Computed values

When a surface Ti atom (bonded to 8 Si, and to 5 C of the adsorbate; 0.5 Å above the adsorbate-free surface's top heavy atom) beside intact adsorbed CoCp2 on bare C54-TiSi2(001) (coverage 0.64 per nm²) is calculated with r2SCAN on r2SCAN+rVV10 geometries (remark: the thin slab distorts; the surface is metastable, as it has a lower form; partly dissociated, with a bond stretched by over 18%), the Bader effective charge of titanium in the ground state is 1.42 e and the final-state partial charge on Ti from Bader analysis, including the charge of the core hole is 1.03 e.
When a surface Ti atom (bonded to 5 N, and to O of the adsorbate; 0.1 Å below the adsorbate-free surface's top heavy atom) beside intact adsorbed EtOH on bare TiN(100) (coverage 0.86 per nm²) is calculated with r2SCAN on r2SCAN+rVV10 geometries, the Bader effective charge of titanium in the ground state is 1.87 e and the final-state partial charge on Ti from Bader analysis, including the charge of the core hole is 1.49 e.
We ran r²SCAN on a vacancy of Ti in rutile TiO2 (space group P42/mnm) (charge -4, atom: Ti with 6 O at 1.81 to 2.10 Å, 2.8 Å from the defect) and found that its ground-state partial charge on titanium from Bader analysis is 2.30 e and its Δq_Bader(Ti) relative to the pristine bulk is -0.04 e.